formula; space group; theory; formation energy per atom [eV/atom]
RbCoF3 (rubidium cobalt fluoride); Cmcm, orthorhombic; r2SCAN+U; -2.67
Cu3SbTe4; Pmn21; r2SCAN+rVV10; -0.05
La2GeSi2; Cmcm; r2SCAN; -0.80
KNa2BiBr6; R3, rhombohedral; r2SCAN+rVV10; -1.44